Calculated properties

Formula  Space group  System  Functional  Remark  ²³Na Fermi contact term [MHz]  Anisotropic ²³Na hyperfine constant b (A∥ = a + 2b) [MHz]
MgO  Fm-3m  Na on Mg's site next to Na on Mg's site, charge -1, spin 1/2, about C2v symmetry, nucleus: Na with 6 O at 2.21 to 2.30 Å, part of the defect, 2.3 Å from the atom with the most spin, mean of 2 alike  HSE  HSE06, which gave the structure, may spread the hole too far; the isotropic part lacks core polarization  -8.32  2.90